First-principles data

When the reaction HCOOH* + O* → HCOO* + OH* on Mo(110) precovered with 10.7 O per nm² (1.12 nm² cell) is calculated with rev-vdW-DF2 (remark: this method missed its lab check on clean surfaces' barriers; the layer has a lower arrangement that the search missed), the reverse barrier height, Eb,rev, from products at infinite separation on the surface is 0.84 eV and the transition-state energy relative to that on the clean surface, both referenced to the gas phase is 1.04 eV.
We ran optB88-vdW//rev-vdW-DF2 on the MoSi₂(112) surface reaction CO₂* → CO* + O* (tetragonal structure, Si-terminated slab, 12.1 at./nm² of preadsorbed O) (cell cross-section 1.24 nm^2) (remark: the same calculation in rev-vdW-DF2 missed its lab check on clean surfaces' barriers; the surface itself rearranges; the layer rearranges into a higher form than its reference, and a lower one may exist; the layer has a lower arrangement that the search missed; the barrier may be too high, as the path starts above the reactants' lowest state; may include a further rebuilding of the surface) and found that its reverse barrier height, Eb,rev, from products at infinite separation on the surface is 1.17 eV.
We ran optB88-vdW//rev-vdW-DF2 on the surface reaction Si₂H₆* → SiH₃SiH₂* + H* over Ru(0001) in the presence of 1.9 adsorbed acac groups per nm² (1.59 nm² cell, acac: acetylacetonate) (remark: the same calculation in rev-vdW-DF2 missed its lab check on clean surfaces' barriers; an adsorbate has partly split; an adsorbed state may be short-lived) and found that its reverse barrier height, Eb,rev, from products at infinite separation on the surface is 0.12 eV.
We ran r2SCAN+rVV10//rev-vdW-DF2 on CHC* → C2* + H* on Si-precovered Co/Si-terminated CoSi(100) (13.7 Si/nm²) (cell cross-section 1.17 nm^2) (remark: the same calculation in rev-vdW-DF2 missed its lab check on clean surfaces' barriers; the surface itself rearranges; the layer rearranges into a higher form than its reference, and a lower one may exist; the slab's lower magnetic state isn't used) and found that its reverse barrier height, Eb,rev, from products at infinite separation on the surface is 1.27 eV.
When the reaction Rh(CO)* → Rh* + CO* on Rh(111) precovered with 9.9 AlCl per nm² (1.01 nm² cell) is calculated with optB88-vdW//rev-vdW-DF2 (remark: the same calculation in rev-vdW-DF2 missed its lab check on clean surfaces' barriers; the layer rearranges into a higher form than its reference, and a lower one may exist; an adsorbed state may be short-lived), the reverse barrier height, Eb,rev, from products at infinite separation on the surface is 0.43 eV.
When the reaction Ni(acac)* → Ni* + acac* on Al/Ni-terminated NiAl(110) precovered with 12.8 Al per nm² (0.94 nm² cell, acac: acetylacetonate) is calculated with r2SCAN+rVV10//rev-vdW-DF2 (remark: the same calculation in rev-vdW-DF2 missed its lab check on clean surfaces' barriers; the surface itself rearranges), the reverse barrier height, Eb,rev, from products at infinite separation on the surface is 1.06 eV.
We ran r2SCAN+rVV10//rev-vdW-DF2 on the reaction H2* + Cl* → HCl* + H* on Ir(111) precovered with 5.8 I per nm² (cell cross-section 1.03 nm^2) (remark: the same calculation in rev-vdW-DF2 missed its lab check on clean surfaces' barriers) and found that its reverse barrier height, Eb,rev, from products at infinite separation on the surface is 0.62 eV.
We ran rev-vdW-DF2 on the reaction HI* → H* + I* on Al-terminated θ-CuAl2(001) precovered with 13.7 O per nm² (cell cross-section 1.46 nm^2) (remark: this method missed its lab check on clean surfaces' barriers; the surface itself rearranges; the layer rearranges into a lower form than its reference; the layer has a lower arrangement that the search missed; the barrier may be far too high, as the path may not begin at the reactant's lowest pose; the saddle has no imaginary mode on a rigid slab; counts from the reactant's rearranged layer; the top may be too high, as its layer is in a higher form than the reactant's; may include a further rebuilding of the surface; the saddle is mainly another motion than the bond's breaking) and found that its reverse barrier height, Eb,rev, from products at infinite separation on the surface is 3.44 eV.